Computed values

r2SCAN run on non-crystalline InGaZnO₄ formed by cooling at 270 kelvin per picosecond, In atom (bonded to 6 O at 2.07 to 2.30 Å), defect-free, melt-quenched sample 2 (remark: such values missed their lab check, which had only other elements; a learned potential made the glass) finished: ¹¹⁵In nuclear quadrupole coupling constant (C_Q) = -134 MHz, EFG asymmetry parameter η = 0.35
r2SCAN run on amorphous In-Ga oxide (In:Ga = 3:1), In atom (bonded to 5 O; 3.76 Å from the defect) at an O vacancy (charge 0; the missing O was bonded to 4 In; nearest metals In at 1.9 Å, In at 2.1 Å, In at 2.3 Å, In at 3.0 Å and Ga at 3.2 Å) (remark: such values missed their lab check, which had only other elements; a learned potential made the glass; it may ionize in a larger cell) finished: ¹¹⁵In nuclear quadrupole coupling constant (C_Q) = 247 MHz, EFG asymmetry parameter η = 0.81
r2SCAN run on amorphous oxide of In and Zn in the atomic ratio 1:2, In atom (bonded to 4 O; to 6 O without the defect; 2.64 Å from the defect) at an O vacancy holding two H (charge 0; as two H on metals; the missing O was bonded to 4 In; nearest metals In at 2.3 Å, In at 2.6 Å, In at 2.6 Å, In at 2.8 Å and Zn at 3.0 Å) (remark: such values missed their lab check, which had only other elements; a learned potential made the glass) finished: ¹¹⁵In nuclear quadrupole coupling constant (C_Q) = 240 MHz, EFG asymmetry parameter η = 0.51
LAK on r²SCAN geometries run on amorphous In-Ga-Zn-O (In:Ga:Zn = 1:3:2), In atom (bonded to 5 O; 3.88 Å from the defect) at interstitial H (charge -1; as H on metal; nearest metals Ga at 1.5 Å, Zn at 2.5 Å, In at 2.5 Å, Ga at 3.0 Å and Zn at 3.4 Å) (remark: such values missed their lab check, which had only other elements; a learned potential made the glass; usually not the lowest form at this charge) finished: ¹¹⁵In nuclear quadrupole coupling constant (C_Q) = 397 MHz